Calculated properties

Within r2SCAN+rVV10, marcasite-type FeSe2 is found to have a cohesive energy of 3.78 eV per atom.

Within diffusion Monte Carlo, Rb2CO3 in P21/c (on the r2SCAN structure) is found to have a cohesive energy of 4.82 eV per atom.

Experiment gives TiN (Fm-3m) a cohesive energy of 6.62 eV per atom (NaCl type). Within r2SCAN+rVV10, TiN is found to have a cohesive energy of 6.88 eV per atom.

Within DFT-r2SCAN, L21 Ni2NbAl is found to have a cohesive energy of 5.27 eV per atom.

In experiments on As2O5 (P212121), the cohesive energy is 4.32 eV per atom. orthorhombic As2O5 (on the r2SCAN structure) was studied in diffusion Monte Carlo, where its cohesive energy equals 4.14 eV per atom.

Within DFT-r2SCAN, Cr3B4 in Immm, #71 is found to have a cohesive energy of 5.39 eV per atom.

In experiments on Ta2C (hexagonal), the cohesive energy is 8.58 eV per atom (atomization energy from thermochemical data at 298 K). Within DFT-r2SCAN, α-Ta2C in P-3m1, #164 is found to have a cohesive energy of 8.54 eV per atom.

yellow-phase CsPbI3 was studied in DFT-r2SCAN, where its cohesive energy equals 2.66 eV per atom.

Measurements on Ca (Fm-3m) find a cohesive energy of 1.83 eV per atom. fcc Ca in Fm-3m, #225 was studied in r2SCAN+rVV10, where its cohesive energy equals 2.21 eV per atom.

Measurements on Mg(OH)2 (P-3m1) find a cohesive energy of 2005.9 kJ/mol (298.15 K, atomisation enthalpy at 298 K). brucite Mg(OH)2 in P-3m1, #164 (on the r2SCAN+rVV10 structure) was studied in RPA, where its cohesive energy equals 4.08 eV per atom.

Within DFT-r2SCAN, VAu2 in Cmcm, #63 is found to have a cohesive energy of 4.01 eV per atom.

Within DFT-r2SCAN, Ba2V2Te2O11 in P21/m, #11 is found to have a cohesive energy of 5.24 eV per atom.

C40 CrSi2 was studied in DFT-r2SCAN, where its cohesive energy equals 4.51 eV per atom.

Measurements on BaSe (Fm-3m) find a cohesive energy of 800 kJ/mol, or 4.15 eV per atom (heats of formation). NaCl-type BaSe was studied in r2SCAN+rVV10, where its cohesive energy equals 4.86 eV per atom.

Within DFT-r2SCAN, AgSbO3 in Fd-3m is found to have a cohesive energy of 3.91 eV per atom.

skutterudite CoAs3 in Im-3 was studied in r2SCAN+rVV10, where its cohesive energy equals 3.85 eV per atom.

BiNbO4 in Pnna, #52 was studied in r2SCAN+rVV10, where its cohesive energy equals 5.81 eV per atom.

triclinic ZnMoO4 was studied in DFT-r2SCAN, where its cohesive energy equals 5.06 eV per atom.

Experimentally, MnF2 (P42/mnm) has a cohesive energy of 4.44 eV per atom (heats of formation). rutile MnF2 in P42/mnm (on the r2SCAN+U structure) was studied in RPA, where its cohesive energy equals 4.21 eV per atom.

Within RPA, Heusler Ni2MnSn in Fm-3m, #225 (on the r2SCAN structure) is found to have a cohesive energy of 3.82 eV per atom.

Within DFT-r2SCAN, stannite Cu2CdSnSe4 is found to have a cohesive energy of 3.23 eV per atom.

Within r2SCAN+rVV10, Mn5Si3-type Y5Si3 is found to have a cohesive energy of 5.32 eV per atom.

Fe2B2O5 in P-1, #2 was studied in DFT-r2SCAN, where its cohesive energy equals 5.96 eV per atom.

Cd2Re2O7 in Fd-3m, #227 was studied in r2SCAN+rVV10, where its cohesive energy equals 5.10 eV per atom.

In experiments on Li2O (Fm-3m), the cohesive energy is 278.83 kcal/mol, or 4.0304 eV per atom (single crystal, atomization enthalpy at 298.15 K). Within RPA, Li2O in Fm-3m, #225 (on the r2SCAN structure) is found to have a cohesive energy of 3.82 eV per atom.

Heusler Co2TiSn in Fm-3m was studied in DFT-r2SCAN, where its cohesive energy equals 4.69 eV per atom.

In experiments on CaO (Fm-3m), the cohesive energy is 254 kcal/mol (six-coordinate structure). Within RPA, CaO (on the r2SCAN structure) is found to have a cohesive energy of 5.24 eV per atom.

Within RPA, C49 ZrSi2 (on the r2SCAN structure) is found to have a cohesive energy of 5.58 eV per atom.

Within r2SCAN+rVV10, Cs2AgInCl6 double perovskite in Fm-3m is found to have a cohesive energy of 3.28 eV per atom.

Within DFT-r2SCAN, CrB-type YSi is found to have a cohesive energy of 5.29 eV per atom.

Within DFT-r2SCAN, TiOBr in Pmmn is found to have a cohesive energy of 5.34 eV per atom.

orthorhombic La4Ni3O10 in Cmce, #64 was studied in r2SCAN+rVV10, where its cohesive energy equals 6.30 eV per atom.